First-principles data

ZnSe [#136] | PBEsol | n$_∞$ (orientational average) 2.628 | birefringence (n$_e$ − n$_o$) 0.008 [experiment: ZnSe (F-43m): refractive index = 2.4 (at 2500 nm)]
NiAs-type MgSe [#194], +1% biaxial strain parallel to (0001) | r2SCAN | calculated minimum vertical band gap 3.169 eV [experiment: unstrained MgSe (zinc blende, F-43m): band gap = 4.05 eV (300 K)]
ScIn2YN4 [R3m] | PBEsol | hole effective mass (harmonic mean over directions) 0.409 m_e | G$_{Hill}$ 107.7 GPa | E$_{Hill}$ 270.2 GPa | C$_{11}$ 348.6 GPa | C$_{12}$ 111.1 GPa
MgPd$_5$As [#123] | r2SCAN (remark: without LO-TO splitting) | highest phonon wavenumber at q = 0 (without LO–TO splitting) 247 cm^-1
GeSi$_4$C$_5$ [#82] | PBEsol | polycrystalline transverse sound velocity 6.839 km/s | Debye temperature from elastic constants 1019 K
body-centered cubic Nb, -1% biaxial strain parallel to (001) | r2SCAN | ρ 8.651 g/cm^3 | average nearest-neighbor distance 2.851 angstrom | minimum first-shell distance around Nb 2.851 angstrom | largest Nb–ligand distance in the first coordination shell 2.851 angstrom | out-of-plane strain ε$_⊥$ for the (001) orientation 1.068 % [experiment: unstrained Nb (cubic, Im-3m): density = 8.57 g/cm³ (298 K)]
InAlSb$_2$ [#160], under uniaxial strain of -0.8% in the [11$\bar{2}$0] direction | PBEsol (remark: without LO-TO splitting) | highest phonon wavenumber at q = 0 (without LO–TO splitting) 314 cm^-1
WMo$_2$Ta [#123], in the WMo$_2$Cr lattice | SCAN | electronic DOS in a window of about ±0.2 eV centered on the Fermi energy 0.413 states/eV per atom | average Fermi velocity 8.354 10⁵ m/s